DFT results

When FePtNi10 [C2/m] is calculated with HISS, the volume is 11.8 Å³/atom.